Simulation summary

With DFT-HSE06, we obtain for the molybdenum–aluminum complex (Mo_In–Al_In) in c-In₂O₃ (charge +1, spin 1, on the In site with 6 O at a mean 2.18 Å and the In site with 6 O at a mean 2.19 Å, about C1 symmetry, nucleus: Al with 6 O at 1.94 to 2.15 Å, part of the defect, 3.3 Å from the atom with the most spin) (remark: the isotropic part lacks core polarization) an isotropic ²⁷Al hyperfine coupling a of 11.8 MHz and an axial ²⁷Al hyperfine coupling b (A∥ = a + 2b) of 0.81 MHz. Calculations on the band of the Si-H stretch of SiH bonded to three Si (the lower in wavenumber of 2 such; 3 modes per cell) at the reacting site after the step Si-H* + Hf(MeCp)2Me(OMe) → Si-Hf(MeCp)2(OMe)* + CH4 on H-terminated Si(100)-(2×1) (one H per dimer atom) (1.2 nm² per periodic cell) with DFT-PBEsol (remark: the product may have lower forms) yield a harmonic wavenumber (intensity-weighted mean) of 2072 cm-1. Calculations on an ordered monolayer of the sulfonic acid C4H10O3S (R-SO3H → RSO3* + H*, R = butyl, H* on a surface anion) on clean rutile TiO₂(110) slab (molecular coverage 2.61 nm⁻², 1 per periodic cell) with rev-vdW-DF2 (remark: this kind of calculation missed its lab check; sensitive to the slab's thickness) yield a monolayer thickness (from the uncoated surface's top atom to the molecules', not counting H) of 3.1 Å. With DFT-r2SCAN, we obtain for an O atom (bonded to 3 Ga; 3.00 Å from the defect) at interstitial H (charge -1; as H on metal; nearest metals Ga at 1.5 Å, Ga at 1.9 Å, Ga at 2.8 Å, In at 3.0 Å and Ga at 3.1 Å) in amorphous In-Ga-O with In:Ga = 1:2 (remark: not checked against measurements; a learned potential made the glass; usually not the lowest form at this charge; without the cell's charged background, about 0.2 eV higher per unit of positive charge; with the core hole its sign may differ) an initial-state O 1s binding-energy shift (relative to its element's mean in the defect-free film) of -0.03 eV and an initial-state O 1s binding-energy shift (relative to the same atom without the defect) of 0.16 eV. With PBEsol on HSE06 geometries, we obtain for the magnesium–carbon complex (Mg_Hf–C_O) in monoclinic HfO₂ (P2₁/c) (charge +1, spin 1/2, on the O site with 3 Hf at a mean 2.08 Å, about C1 symmetry, nucleus: O with 1 C at 1.43 Å, 2 Hf at 2.19 to 2.21 Å and 1 Mg at 2.46 Å, 1.43 Å from the atom with the most spin) an isotropic ¹⁷O hyperfine coupling a of -4.16 MHz, an axial ¹⁷O hyperfine coupling b (A∥ = a + 2b) of -16.5 MHz, a quadrupole coupling eQVzz/h of ¹⁷O of -6.76 MHz and a net spin on the atom (in its Voronoi cell) of 0.100 electrons. With harmonic transition-state theory on RPBE//rev-vdW-DF2, we obtain for the reaction SiH₂Cl₂* → SiHCl₂* + H* on Si-terminated tetragonal WSi₂(112) precovered with 4.0 N(CH₃)₂ per nm² (slab cell with a surface area of 1.24 nm²) (remark: the barrier may be too high, as the path starts above the reactants' lowest state; the reactant is unbound in this method, so this means little) a log10 of the forward rate constant in s⁻¹ (200 °C) of -7.7, a log10 of the forward rate constant in s⁻¹ (300 °C) of -4.4 and a log10 of the forward rate constant in s⁻¹ (400 °C) of -2.1. Calculations on diffusion of the pair of substitutional Cu and a vacancy on Ti sites along the Σ17 (410)[001] symmetric tilt grain boundary in rock-salt TiN with RPBE (remark: not checked against measurements) yield a migration barrier (along [001]) of 2.83 eV, a migration barrier (along [1-40]) of 3.25 eV, a migration barrier in the easiest direction minus the bulk's of 0.21 eV and a migration barrier in the easiest direction minus the bulk's, plus the segregation energy of -1.32 eV. Calculations on BaTiO₃ (P4mm) (tetragonal perovskite, [111] uniaxial tensile stress, remaining stresses relaxed to zero) with DFT-r2SCAN (remark: in r2SCAN the structure is unstable, or nearly so, even before it's strained) yield a distance between the Ti-O neighbours that the load stretches most (at 7.5% tensile strain) of 2.321 Å and a distance between the Ti-O neighbours that the load stretches most (at 8.1% tensile strain) of 2.340 Å. Calculations on outward hopping of atomic P at the Mo(110) facet (1.8 at./nm² of P, subsurface-to-surface migration between the most stable sites, starting depth up to 2.15 Å) with RPBE on rescaled rev-vdW-DF2 geometries (remark: not checked against measurements; metastable, as a structure with a displaced host atom lies over 1 eV lower; the saddle leads to a state with a displaced host atom; not the effective barrier, as the route passes a lower minimum that would trap the atom) yield an energy of the saddle point relative to the starting site (without zero-point energy) of 0.00 eV. Calculations on the reaction SiH2Cl2* → SiH2Cl* + Cl* on Si-terminated TaSi2(10-12) precovered with 6.5 I per nm² (1.53 nm² cell) with harmonic transition-state theory on RPBE//rev-vdW-DF2 (remark: the layer rearranges into a higher form than its reference, and a lower one may exist; the search may have missed a lower arrangement of the layer) yield a log10 of the reaction probability per collision from the gas (300 °C, if the layer doesn't block it) of -32.6. With HSE06 on r2SCAN geometries, we obtain for an O atom (bonded to 2 In and 2 Zn; 3.32 Å from the defect) at an O vacancy holding two H (charge 0; as two H on metals; the missing O was bonded to 2 In and 2 Zn; nearest metals In at 2.0 Å, Zn at 2.1 Å, Zn at 2.2 Å, In at 2.9 Å and Ga at 3.1 Å) in non-crystalline In–Ga–Zn oxide with [In]:[Ga]:[Zn] = 1:1:4 (remark: such values missed their lab check; a learned potential made the glass) a quadrupole coupling C_Q of ¹⁷O of 3.05 MHz. Calculations on the vacancy–aluminum complex (Vac_Sc–Al_Sc) in bixbyite Sc₂O₃ (lowest-energy structure taken separately for each charge) with DFT-r2SCAN (remark: the pair may not be bound; its two charges lie on unlike sites or axes; not checked against measurements) yield a transition level above valence band (0/-3) of 1.15 eV, a pressure coefficient of the transition level's height above the valence band (0/-3) of 14 meV/GPa and a pressure coefficient of the transition level's depth below the conduction band (0/-3) of -6 meV/GPa. Calculations on the reaction O-Al(OiPr)2* + H2O → O-Al(OH)(OiPr)* + iPrOH (co-reactant's ligand exchange; following O-H* + Al(OiPr)3 → O-Al(OiPr)2* + iPrOH; the grafted Al is bonded to one O and two OH of the surface) on hydroxylated α-Al2O3(0001), with 15.3 bridging OH per nm² (1.37 nm² cell) with transition-state theory on RPBE//r2SCAN+rVV10 (remark: r2SCAN+rVV10 missed its lab check on barriers) yield a log10 of the rate of crossing the barrier in s⁻¹ (from the gas at 1 Torr, per free site, 100 °C) of -1.4, a log10 of the rate of crossing the barrier in s⁻¹ (from the gas at 1 Torr, per free site, 200 °C) of -0.8, a log10 of the rate of crossing the barrier in s⁻¹ (from the gas at 1 Torr, per free site, 300 °C) of -0.3 and a log10 of the rate of crossing the barrier in s⁻¹ (from the gas at 1 Torr, per free site, 400 °C) of 0.0. Calculations on an As vacancy with added H near the interface of Al₂O₃ on cation-terminated In₀.₅Ga₀.₅As(001) (4.9 Å inside In₀.₅Ga₀.₅As from interface 1, the cation-terminated top In₀.₅Ga₀.₅As (001) surface capped by Al₂O₃) with DFT-HSE06 (remark: one site in one model) yield a net spin moment (charge state 0) of 0.00 μB, a length of the H atom's shortest bond, to Ga (charge state 0) of 1.573 Å and an intrinsic atomic orbital (IAO) charge of the H atom (charge state 0) of -0.13 e. Calculations on an O vacancy near the polar 4H-SiC/SiO₂ interfaces (model 3) (C-face (0001̄) 4H-SiC/a-SiO₂, 3.1 Å into the SiO₂ from interface 2, 2 Si neighbours at the site, Fermi level at the top of the 4H-SiC valence band, with respect to O₂ molecules) with DFT-r2SCAN (remark: one site in one model; not checked against measurements) yield a formation energy (charge 0) of 5.34 eV. With DFT-PBEsol, we obtain for the band of the symmetric C-H stretch of CH3 bonded to two Al (one mode per cell) at the reacting site after the step O-SiMe3* + Al2Me6 → O-Al2Me5* + SiMe4 (earlier: SiMe3(NMe2) binds at O-H and loses NMe2 as HNMe2) on Q³ α-cristobalite SiO₂(101) surface (4.9 SiOH nm⁻²) (1.6 nm² per periodic cell) (remark: such values missed their lab check in r2SCAN+rVV10; the product may have lower forms) a harmonic wavenumber of 2908 cm-1.